Simulation summary

## RhPt (space group R-3m), -0.8% biaxial strain in the (0001) plane
PET-MAD-S 1.6 (machine-learned potential) results
ΔE vs. the undeformed cell: 2.457 meV/atom
direction-averaged in-plane stress σip (positive for tension): -3.439 GPa

## PdNi3Si4 (space group Pm), +2% biaxial strain in the (001) plane
PET-OMat-S (machine-learned potential) results
ΔE vs. the undeformed cell: 6.921 meV/atom
direction-averaged in-plane stress σip (positive for tension): 4.155 GPa